First-principles data

## monoclinic Ge7Si5 [Cm]
rSCAN results
remark: doubtful: it includes the strain energy of another functional's geometry
formation energy: 0.03 eV per atom

## orthorhombic ordered In0.125Ga0.625Al0.25P0.75Sb0.25 [Fmm2]
PET-OMat-S (machine-learned potential) results
formation energy: -0.33 eV per atom